First-principles data

Within r2SCAN+rVV10, Rb2SnTe2S in P-1 is found to have a barycentre of the filled part of the Te 5s band referenced to the valence band edge E_v of -9.73 eV, a Te 5p orbital occupancy per atom of 4.8, a barycentre of the filled part of the Te 5p band referenced to the valence band edge E_v of -0.90 eV, a S 3p orbital occupancy per atom of 4.8 and a barycentre of the filled part of the S 3p band referenced to the valence band edge E_v of -2.39 eV.
ScHfCu2Sn2 in P3m1 was studied in r2SCAN, where its rigidity modulus equals 64.4 GPa, its Young's modulus (Y) equals 160 GPa, its Poisson's ratio ν equals 0.24, its ρ equals 8.70 g/cc, its K equals 101 GPa and its universal elastic anisotropy (A_U) equals 0.17.
Within r2SCAN+rVV10, CuGa5Te8 in C2 is found to have a second-order elastic constant C11 of 74.9 GPa, a second-order elastic constant C12 of 28.4 GPa, a second-order elastic constant C13 of 10.9 GPa, a second-order elastic constant C22 of 58.5 GPa, a second-order elastic constant C23 of 28.1 GPa and a second-order elastic constant C33 of 74.9 GPa.
Within r2SCAN, chalcopyrite CdSiAs2 in I-42d is found to have a Cd 4d orbital occupancy per atom of 10, a barycentre of the filled part of the Cd 4d band referenced to the valence band edge E_v of -8.52 eV, a Si 3p orbital occupancy per atom of 2.4, an As 4s orbital occupancy per atom of 1.6, a barycentre of the filled part of the As 4s band referenced to the valence band edge E_v of -10.91 eV and an As 4p orbital occupancy per atom of 4.0.